We ran HSE06 on a zirconium–oxygen divacancy in monoclinic zirconium(IV) oxide [P2$_1$/c] (charge -1, spin 1/2, on the O site with 3 Zr at a mean 2.09 Å, about C1 symmetry, nucleus: Zr with 7 O at 2.02 to 2.29 Å, 2.15 Å from the atom with the most spin) (remark: this charge is never the stable one; the isotropic part is numerically unsure by about 3 MHz; the isotropic part lacks core polarization) and found that its smallest-magnitude principal value of the ⁹¹Zr hyperfine tensor is 11.5 MHz, its intermediate-magnitude principal value of the ⁹¹Zr hyperfine tensor is 12.6 MHz and its A(⁹¹Zr) principal value (largest in magnitude) is 14.5 MHz.